Computed values

With r2SCAN+rVV10, we obtain for the reaction MoOCl4 → MoOCl3* + Cl* on aminated monoclinic HfO2(001), with 3.8 bridging NH2 and 3.8 bridging OH per nm² (1.06 nm² cell) (remark: the saddle may be that of another motion; the slab has a lower form) a Mo-O distance at the transition state (a bond that the reaction forms) of 1.91 Å, a Cl-Hf distance at the transition state (a bond that the reaction forms) of 2.74 Å, a Mo-Cl distance at the transition state (a bond that the reaction breaks) of 2.59 Å and a lower bound on the transition state's imaginary frequency of 30 cm-1.